Simulation summary

crystal, space group, theory, first-step mass loss due to S release [%]
CuHfNaS3, Cmcm, r²SCAN, 3.0